Compound  Symmetry  Case  Method  Remark  Result
Cs2HOCl  -  thin (010)-oriented layer, thickness ≈ 9 Å, indices referred to the ordered cell, Rb substituted for the outermost Cs  HISS  -  electron affinity 1.03 eV
YbAu3(001) surface  Pmmn, orthorhombic  5.2 Å thick film  r2SCAN meta-GGA  doubtful: the cells may differ in a second way, such as a distortion that only some of them made, so their differences needn't come from the stated change  electron work function 4.48 eV
Bi2Se2Te(010) surface  Immm, orthorhombic  8.7 Å thick film  HSE06 hybrid DFT  -  surface energy σ 0.21 J/m2
NiPtAl2O8  Pmmm  -  TPSS  -  formation energy from the elements -1.43 eV/atom
NpOs2Si2  I4/mmm  (100) surface, 6.2 Å film  PET-OMat-S (machine-learned potential)  -  surface energy σ 2.32 J/m2
Na2SnGeF4Br2  Pm, monoclinic  -  r2SCAN meta-GGA  doubtful  average electron effective mass 0.89 m₀
TaNbMoMn  P4mm  (110) surface, 11.0 Å film  r2SCAN meta-GGA  doubtful: the cells may be in different spin or electronic states, so their differences needn't come from the stated change  electronic DOS in a window of about ±0.2 eV centered on the Fermi energy 0.841 states/eV per atom
Y3Au2Ag3  P31m, trigonal  C_i× center, relative to the pure elements, supercell of 24 atoms  mBEEF  doubtful: it includes the strain energy of another functional's geometry  E_f 2.03 eV
Ni6AuZn5(001) surface  P2/m, monoclinic  18.7 Å thick film  HSE12  doubtful: it includes the strain energy of another functional's geometry  surface energy σ 1.67 J/m2
Mg2CdS3(010) surface  Fdd2, orthorhombic  18.1 Å thick film  DFT (PBEsol)  -  surface energy σ 0.54 J/m2
FeIr6Pt  P4/mmm, tetragonal  Co_Ir center (next to 2 Fe, 8 Ir and 2 Pt), on 1 of 24 sublattice sites  r2SCAN meta-GGA  -  substitutional energy 0.00 eV
NbWGe4  C2/m, monoclinic  -  MACE-MPA-0 (machine-learned potential)  -  formation energy from the elements -0.13 eV/atom